GaZn2SbSO5 (space group P1) by MACE-MPA-0+D3(BJ) (machine-learned potential) => polycrystalline shear modulus in the Voigt-Reuss-Hill approximation 51.80 GPa, VRH Young's modulus 136.8 GPa, Poisson's ratio νH in the Hill approximation 0.321, speed of sound (longitudinal, polycrystalline) 5.783 km s⁻¹, polycrystalline transverse sound velocity 2.971 km s⁻¹, θD from elastic constants 429.3 K
Ca4SnN4 (space group P-1) by PET-OMat-S (machine-learned potential) => polycrystalline shear modulus in the Voigt-Reuss-Hill approximation 46.20 GPa, VRH Young's modulus 117.1 GPa, Poisson's ratio νH in the Hill approximation 0.268, speed of sound (longitudinal, polycrystalline) 6.329 km s⁻¹, polycrystalline transverse sound velocity 3.565 km s⁻¹, θD from elastic constants 459.2 K
KGeBi (space group R3m) by PET-OMat-S (machine-learned potential) => polycrystalline shear modulus in the Voigt-Reuss-Hill approximation 12.16 GPa, VRH Young's modulus 30.57 GPa, C11 42.53 GPa, C12 14.85 GPa, C13 10.39 GPa, C33 34.23 GPa
ordered La₃Al₀.₅In₀.₅C (space group Fm3̄m) by SevenNet-0 (machine-learned potential) => polycrystalline shear modulus in the Voigt-Reuss-Hill approximation 20.34 GPa, VRH Young's modulus 54.60 GPa, highest phonon frequency at q = 0 for the cell used in the calculation 337.3 cm-1, Poisson's ratio νH in the Hill approximation 0.342, speed of sound (longitudinal, polycrystalline) 3.821 km s⁻¹, polycrystalline transverse sound velocity 1.871 km s⁻¹
Ta₇Ir (space group Pm3̄) by PET-MAD-S 1.6 (machine-learned potential) => polycrystalline shear modulus in the Voigt-Reuss-Hill approximation 77.03 GPa, VRH Young's modulus 201.3 GPa, C11 299.7 GPa, C12 110.1 GPa, C44 67.02 GPa, Poisson's ratio νH in the Hill approximation 0.306
Zr₂Ta₂Cu (space group I4/mmm) by PET-OMAD-S (machine-learned potential) => polycrystalline shear modulus in the Voigt-Reuss-Hill approximation 40.11 GPa, VRH Young's modulus 109.0 GPa, C11 173.2 GPa, C12 113.3 GPa, C13 110.0 GPa, C33 148.5 GPa
Sc₃In₃GaN₇ (space group R3m) by PET-OMat-S (machine-learned potential) => polycrystalline shear modulus in the Voigt-Reuss-Hill approximation 105.3 GPa, VRH Young's modulus 263.8 GPa, C11 332.3 GPa, C12 122.5 GPa, C13 82.97 GPa, C33 359.4 GPa
K3Bi3TeS2Se3 (space group Cm) by GGA-PBEsol => polycrystalline shear modulus in the Voigt-Reuss-Hill approximation 20.09 GPa, VRH Young's modulus 50.58 GPa, highest phonon frequency at q = 0 for the cell used in the calculation 209.5 cm-1, KBiSSe–KBiTeSe mixing energy (R3m endmembers as reference) 15.82 meV/atom, Poisson's ratio νH in the Hill approximation 0.259, speed of sound (longitudinal, polycrystalline) 3.361 km s⁻¹
ordered Zn₀.₂₅Cd₀.₇₅S₀.₅Te₀.₅ (space group Cm) by GGA-PBEsol => polycrystalline shear modulus in the Voigt-Reuss-Hill approximation 17.51 GPa, VRH Young's modulus 47.21 GPa, Poisson's ratio νH in the Hill approximation 0.348, speed of sound (longitudinal, polycrystalline) 3.707 km s⁻¹, polycrystalline transverse sound velocity 1.790 km s⁻¹
HfTiMoNi (space group F4̄3m) by PET-OMat-S (machine-learned potential) => polycrystalline shear modulus in the Voigt-Reuss-Hill approximation 65.36 GPa, VRH Young's modulus 172.5 GPa, C11 260.0 GPa, C12 109.5 GPa, C44 59.48 GPa, Poisson's ratio νH in the Hill approximation 0.320
Zn3Y6Al2In (space group Immm) by PET-OMat-S (machine-learned potential) => polycrystalline shear modulus in the Voigt-Reuss-Hill approximation 34.77 GPa, VRH Young's modulus 87.39 GPa, Poisson's ratio νH in the Hill approximation 0.257, speed of sound (longitudinal, polycrystalline) 4.506 km s⁻¹, polycrystalline transverse sound velocity 2.578 km s⁻¹, θD from elastic constants 296.6 K
InGaAlP3 (space group Imm2) by PET-OMAD-S+D3(BJ) (machine-learned potential) => polycrystalline shear modulus in the Voigt-Reuss-Hill approximation 36.39 GPa, VRH Young's modulus 94.84 GPa, Poisson's ratio νH in the Hill approximation 0.303, empirical Vickers hardness estimate 5.495 GPa, speed of sound (longitudinal, polycrystalline) 5.706 km s⁻¹, polycrystalline transverse sound velocity 3.033 km s⁻¹
HfIrPdIn (space group F-43m) by PET-OMAD-S (machine-learned potential) => polycrystalline shear modulus in the Voigt-Reuss-Hill approximation 24.82 GPa, VRH Young's modulus 71.13 GPa, C11 177.8 GPa, C12 177.5 GPa, C44 81.97 GPa, Poisson's ratio νH in the Hill approximation 0.433
ordered Mg₀.₂Cd₀.₈O (space group I4/m) by SevenNet-0 (machine-learned potential) => polycrystalline shear modulus in the Voigt-Reuss-Hill approximation 46.83 GPa, VRH Young's modulus 126.0 GPa, C11 186.5 GPa, C12 107.1 GPa, C13 111.4 GPa, C33 193.1 GPa
LiGaS₂ (lithium thiogallate) (space group I4̄2d) by PET-MAD-S 1.6 (machine-learned potential) => polycrystalline shear modulus in the Voigt-Reuss-Hill approximation 23.54 GPa, VRH Young's modulus 60.42 GPa, C11 66.29 GPa, C12 30.52 GPa, C13 39.88 GPa, C33 66.47 GPa
Te₂O₂I₇F (space group P1) by rVV10 => polycrystalline shear modulus in the Voigt-Reuss-Hill approximation 4.07 GPa, VRH Young's modulus 10.88 GPa, Poisson's ratio νH in the Hill approximation 0.336, speed of sound (longitudinal, polycrystalline) 1.910 km s⁻¹, polycrystalline transverse sound velocity 0.950 km s⁻¹
InAl4N5 (space group R-3m) by PET-MAD-S 1.6+D3(BJ) (machine-learned potential) => polycrystalline shear modulus in the Voigt-Reuss-Hill approximation 172.1 GPa, VRH Young's modulus 420.1 GPa, C11 519.5 GPa, C12 144.7 GPa, C13 81.42 GPa, C33 601.2 GPa
CuIrNi₂Al₄ (space group Pmm2) by GGA-PBEsol => polycrystalline shear modulus in the Voigt-Reuss-Hill approximation 75.72 GPa, VRH Young's modulus 199.1 GPa, Poisson's ratio νH in the Hill approximation 0.315, speed of sound (longitudinal, polycrystalline) 5.916 km s⁻¹, polycrystalline transverse sound velocity 3.075 km s⁻¹, θD from elastic constants 441.8 K
Fe3PtCo2 (space group Cmmm) by GGA-PBEsol => polycrystalline shear modulus in the Voigt-Reuss-Hill approximation 76.24 GPa, VRH Young's modulus 203.1 GPa, max. atomic spin moment ms 2.624 μB, Poisson's ratio νH in the Hill approximation 0.332, speed of sound (longitudinal, polycrystalline) 5.173 km s⁻¹, polycrystalline transverse sound velocity 2.593 km s⁻¹
ordered NbRh₂Zn₀.₅Hg₀.₅ (space group Cmmm) by PET-MAD-S 1.6 (machine-learned potential) (remark: doubtful: it relaxed to a cell whose proportions differ from the given one's by over 8%) => polycrystalline shear modulus in the Voigt-Reuss-Hill approximation 74.37 GPa, VRH Young's modulus 200.0 GPa, highest phonon frequency at q = 0 for the cell used in the calculation 231.6 cm-1, NbRh₂Zn–NbRh₂Hg mixing energy (I4/mmm endmembers as reference) 9.325 meV/atom, Poisson's ratio νH in the Hill approximation 0.345, speed of sound (longitudinal, polycrystalline) 5.195 km s⁻¹
Li₂MgSiSe₄ (space group I4̄) by GGA-PBEsol => polycrystalline shear modulus in the Voigt-Reuss-Hill approximation 13.37 GPa, VRH Young's modulus 35.64 GPa, C11 48.89 GPa, C12 24.98 GPa, C13 31.96 GPa
K₃Ta₂NbO₉ (space group P3̄m1) by GGA-PBEsol => polycrystalline shear modulus in the Voigt-Reuss-Hill approximation 125.5 GPa, VRH Young's modulus 311.0 GPa, C11 356.8 GPa, C12 105.5 GPa, C13 133.3 GPa
ordered Mg₀.₅Cd₀.₅Al₂O₄ (space group F4̄3m) by GGA-PBEsol => polycrystalline shear modulus in the Voigt-Reuss-Hill approximation 80.54 GPa, VRH Young's modulus 211.4 GPa, C11 250.9 GPa, C12 156.4 GPa, C44 115.1 GPa
Ca₂PdNiZn (space group Imm2) by PET-OMat-S (machine-learned potential) => polycrystalline shear modulus in the Voigt-Reuss-Hill approximation 25.45 GPa, VRH Young's modulus 66.72 GPa, Poisson's ratio νH in the Hill approximation 0.311, speed of sound (longitudinal, polycrystalline) 4.297 km s⁻¹, polycrystalline transverse sound velocity 2.252 km s⁻¹, θD from elastic constants 273.8 K